CdSn<sub>5</sub>Te<sub>5</sub>Se in Cm | PBEsol | excess enthalpy over a mechanical mixture of C2/m Sn<sub>5</sub>CdSe<sub>6</sub> and C2/m Sn<sub>5</sub>CdTe<sub>6</sub> 7.914 meV atom⁻¹